Simulation summary

Formula & Symmetry & System & Functional & Result \\
\hline
FrInO2 & I-42d & - & LDA & average electron effective mass 0.25 m₀ \\
Cs2KNa3F6 & C2, No. 5 & - & GGA-PBEsol & calculated band-gap energy 5.47 eV \\
rhombohedral KNbO3 & R3m & - & HSE & calculated minimum direct energy gap 4.618 eV \\
AgCu2PS4 & Pmn21, No. 31 & uniaxially strained by +2.4% along [010] & r²SCANh & calculated band-gap energy 2.27 eV \\